Al$_{3}$PAsSb(010) [#8], 6.1-Å-thick slab
functional: GGA-PBE
remark: doubtful: it includes the strain energy of another functional's geometry
surface energy: 0.7 J/m²

CuGaBr$_{4}$ [#10], 2D slab, 2L
functional: PBE+D3(BJ)
cleavage energy E$_{cl}$: 0.3 J/m²

Ga$_{2}$BAsSb$_{2}$ [#44]
functional: r²SCAN
DOS within ~0.2 eV of E$_{F}$: 0.066 states/eV per atom

InGaS$_{2}$ [#160]
functional: PBE+D3(BJ)
remark: without LO-TO splitting
highest optical phonon frequency at Γ: 323 cm⁻¹

TiBi$_{2}$AlO$_{6}$(11$\bar{2}$0) [#148], 11.1-Å-thick slab
functional: r²SCAN
CBM depth below vacuum: 3.2 eV

wurtzite zinc sulphide(11$\bar{2}$0) [#186], 5.7-Å-thick slab
functional: PBE+D3(BJ)
E$_{vac}$ − E$_{VBM}$: 6.2 eV
measured: ZnS (phase not stated): ionisation energy 7.5 eV (photothreshold)

Nb3VC2N2 [P-6m2], (11-20) surface, 7.3 Å film
functional: GGA-PBE
work function φ: 3.5 eV

InCu3O2 [R-3m], Pb substituting for Cu, 8.33% Pb
functional: GGA-PBEsol
DOS within ~0.4 eV of E$_{F}$: 0.189 states/eV per atom